Computed values

Mo1 P1 in P3m1, substitutional arsenic on the phosphorus site, 1/18 substitution by LDA -> energy of substitution 1.1 eV
Ag1 Co1 in R-3m by PBE -> mean atomic volume 15 A^3/atom